Computed values

SevenNet-l3i5 (machine-learned potential) run on Pb2ZrSnO6 (Pm), -0.75% biaxial strain in the (001) plane finished: atomic volume = 15 A^3/atom